Computed values

compound	theory	remark	result
PtSTe/ZrS$_{2}$ bilayer	HSE06 with r2SCAN's spin-orbit shift	unreliable, as it has next to no gap	calculated lower sheet's gap 1.98 eV; calculated upper sheet's gap 1.23 eV
CaI$_{2}$/HfSSe bilayer	HSE06 with r2SCAN's spin-orbit shift	-	calculated lower sheet's gap 1.41 eV; calculated upper sheet's gap 4.65 eV
MoS$_{2}$/PbFI bilayer	HSE06 with r2SCAN's spin-orbit shift	-	calculated lower sheet's gap 2.77 eV; calculated upper sheet's gap 2.07 eV
PtTe$_{2}$/In2Se3-oct bilayer	HSE06 with r2SCAN's spin-orbit shift	unreliable, as it has next to no gap	calculated lower sheet's gap 1.50 eV; calculated upper sheet's gap 0.646 eV
MoSi$_{2}$N$_{4}$/SnSe$_{2}$ bilayer	HSE06 with r2SCAN's spin-orbit shift	-	calculated lower sheet's gap 1.45 eV; calculated upper sheet's gap 2.40 eV
PtSeS/MgAl$_{2}$Se$_{4}$ bilayer	HSE06 with r2SCAN's spin-orbit shift	-	calculated lower sheet's gap 2.10 eV; calculated upper sheet's gap 2.11 eV
ZrSe$_{2}$/MoSTe bilayer	HSE06 with r2SCAN's spin-orbit shift	unreliable, as it has next to no gap	calculated lower sheet's gap 1.49 eV; calculated upper sheet's gap 1.08 eV
WS$_{2}$/ZrNCl bilayer	HSE06 with r2SCAN's spin-orbit shift	-	calculated lower sheet's gap 2.88 eV; calculated upper sheet's gap 2.04 eV
BiOCl/In2Se3-tet bilayer	HSE06 with r2SCAN's spin-orbit shift	-	calculated lower sheet's gap 1.50 eV; calculated upper sheet's gap 3.51 eV
In2Se3-tet on HfSe2	HSE06 with r2SCAN's spin-orbit shift	-	calculated lower sheet's gap 1.13 eV; calculated upper sheet's gap 1.50 eV
Bi$_{2}$Te$_{3}$/SnSe$_{2}$ bilayer	HSE06 with r2SCAN's spin-orbit shift	-	calculated lower sheet's gap 1.45 eV
BiOI/GaTe bilayer	HSE06 with r2SCAN's spin-orbit shift	-	calculated lower sheet's gap 2.11 eV; calculated upper sheet's gap 2.01 eV